Simulation summary

* O-vacancy center (2 adjacent O exchanged for 2 N) near the interface in model 2 of the all-amorphous SiO$_2$-on-InGaZnO$_4$ heterostructure, depth in a-InGaZnO$_4$ = 1.2 Å, relative to interface 1: DFT-HSE06 (remark: one site in one model; the glass itself may hold the carrier; includes a wider rearrangement of the stack; this method missed its lab check) transition level above valence band of amorphous InGaZnO4 (+3/+1) 0.61 eV